First-principles data

| Formula | System | Theory | Remark | gas-phase ΔE_el part of the activation Gibbs energy at 25 °C [kJ/mol] | Solvation contribution to the Gibbs free energy of activation (implicit solvent, 25 °C) [kJ/mol] | Contribution of the zero-point energy change to the free energy of activation at 25 °C [kJ/mol] | Thermal enthalpy correction to ΔG‡ (excluding ZPE) at 25 °C [kJ/mol] | -TΔS term in the Gibbs free energy barrier at 25 °C [kJ/mol] |
|---|---|---|---|---|---|---|---|---|
| the aqueous oxidation of the Si-Si bond of Si(SiH3)(OH)2-SiH3 (a cluster model of silicon) by HO2⁻ | 4 further explicit waters, etchant at 1 mol/L, multistep oxidation | ωB97M-V/SMD//B3LYP-D4 | this method missed its lab check | 13.7 | 5.3 | 3.4 | -3.6 | 9.5 |
| aqueous F⁻ attack on the Si-H bond of Si(SiH3)(OH)2-H, a cluster model of silicon, in the presence of NH4⁺ | associative reaction path, 1 M etchant as a preformed complex, 3 added explicit waters | ωB97M-V/SMD//B3LYP-D4 | this method missed its lab check | -28.6 | 42.7 | -4.2 | -1.3 | 55.5 |
| aqueous cleavage of the Ga-O bond of Ga(OH)2(H2O)-OZn(OH)(H2O)2 (a cluster model of an oxide of In, Ga, Zn or Sn, such as IGZO or ITO) by OH⁻ | hydrolysis in 1 M etchant with 3 extra explicit solvent waters | ωB97M-V/SMD//B3LYP-D4 | this method missed its lab check; the metal has fewer neighbors than in many solids, so may react far more easily than its film; the metal may hold too few waters; ωB97M-V's barriers on metals are below measured ones; forms with a further bridge, which can be much lower, were left out | 38.9 | -9.2 | -4.3 | -1.0 | 2.7 |
| aqueous-phase Si–N bond cleavage of Si(OSiH3)(NH2)2–NHSiH3 (silicon oxynitride cluster) by HF alongside H3PO4 | associative reaction path, 1 M etchant as a preformed complex, 3 added explicit waters | ωB97M-V/SMD//B3LYP-D4 | this method missed its lab check; probably overstates the barrier, as another protonated group would leave first; another of the molecules may react from a side branch more easily; ωB97M-V's Si-N barriers are far below those from measured etch rates | 116.0 | -20.0 | -9.0 | 2.5 | -8.3 |
| aqueous oxidation of the Si-Si bond of Si(OH)3-SiH2PH2 (a cluster model of phosphorus-doped silicon) by peracetic acid | 3 additional explicit water molecules, 1 M etchant, stepwise oxidation | ωB97M-V/SMD//B3LYP-D4 | this method missed its lab check | -11.7 | 21.4 | 7.2 | -3.1 | 61.5 |
| aqueous cleavage of the Si-O bond of Si(OSiH3)2(CH3)-OSiH3 (a cluster model of a low-k organosilicate) by water (helped by acetic acid) | 3 added explicit waters, c(etchant) = 1 mol/L, along the associative path | ωB97M-V/SMD//B3LYP-D4 | this method missed its lab check | 33.0 | 8.0 | -4.4 | -3.1 | 63.6 |
| aqueous-phase reaction Ti(OH)3-OTi(OH)3 + H2C2O4 breaking the Ti-O bond (cluster model of TiO2) | microsolvated by 3 extra waters, 1 mol/L etchant, metal binds the entering ligand first | ωB97M-V/SMD//B3LYP-D4 | this method missed its lab check; the metal has fewer neighbors than in many solids, so may react far more easily than its film; the metal may hold too few waters; ωB97M-V's barriers on metals are below measured ones; forms with a further bridge, which can be much lower, were left out | 62.3 | -12.5 | -0.2 | -1.4 | 2.8 |
| peracetic acid oxidation of the Si–C bond of the low-k organosilicate model cluster Si(OSiH3)2(OH)–CH3 in water | 3 additional explicit water molecules, 1 M etchant, stepwise oxidation | ωB97M-V/SMD//B3LYP-D4 | this method missed its lab check; probably too high, as this functional overestimates saddles with a long O-O bond | 102.3 | -4.4 | 3.3 | -0.6 | 59.5 |